ordered SnS1.25Se0.25Te0.5 [Pm], substitutional Br on the S site (site 5 of 5), 1 of 10 replaced; vdW-DF2 (remark: doubtful: it includes the strain energy of another functional's geometry); substitution energy: -0.71 eV
SrNiCuZn [R3m], Mn substituting for Ni, 1 in 8; WC (remark: doubtful: it includes the strain energy of another functional's geometry); substitution energy: 1.14 eV
Co1 Fe2 Pd9 [P4/mmm], substitutional Au on the Pd site (site 1 of 4), 1 of 36 replaced; MACE-MPA-0 (machine-learned potential); substitution energy: 0.09 eV
ordered Si0.5Ge0.125Sn0.375 [Pmm2], substitutional Ga on the Si site (site 3 of 3), 1 of 16 replaced; HSE (remark: doubtful: it includes the strain energy of another functional's geometry); substitution energy: 0.11 eV
A15 trimolybdenum silicide, substitutional Cu on the Si site, 1 of 8 replaced; GGA-PBEsol (remark: doubtful); substitution energy: 1.51 eV
hafnium digermanide [C2/c], substitutional Si on the Ge site (8-fold site), 1 of 20 replaced; r²SCAN; substitution energy: -0.07 eV
Ca1 Ni8 Y3 [Cm], substitutional Zn on the Ni site (site 3 of 4), 1 of 24 replaced; r2SCAN+rVV10 (remark: doubtful: it includes the strain energy of another functional's geometry); substitution energy: -0.13 eV
platinum monosulfide [P42/m], substitutional Ag on the Pt site (site 2 of 3), 1 of 16 replaced; GGA-PBEsol; substitution energy: 0.97 eV
Al3 Cu2 [P-3m1], substitutional Co on the Cu site, 1 of 12 replaced; PET-OMat-S (machine-learned potential); substitution energy: -1.54 eV
B4 Cr1 W3 [P1], substitutional C on the B site (site 4 of 4), 1 of 16 replaced; HSE (remark: doubtful: the cell isn't fully relaxed); substitution energy: 2.54 eV
discandium carbide [P-3m1], substitutional Au on the Sc site, 1 of 18 replaced; GGA-PBEsol; substitution energy: 1.12 eV
Zr3AlC2 MAX phase [P63/mmc], substitutional Y on the Zr site (6-fold site), 1 of 18 replaced; r2SCAN-L (remark: doubtful: it includes the strain energy of another functional's geometry); substitution energy: 1.31 eV
BaMgPt2Al [I-4m2], Pd substituting for Pt, 1 in 10; GGA-PBEsol; substitution energy: 0.50 eV
At4 Au2 Zn1 [P-42m], substitutional In on the Zn site, 1 of 4 replaced; r2SCAN+D3(BJ)-ATM; substitution energy: 0.65 eV
tantalum phosphide [I41md], substitutional Bi on the P site, 1 of 18 replaced; r²SCAN; substitution energy: 4.57 eV
Pb2TiNbO6 [P4/mmm], Sb substituting for Pb, 1 in 8; OFR2 (remark: doubtful: it includes the strain energy of another functional's geometry); substitution energy: 2.03 eV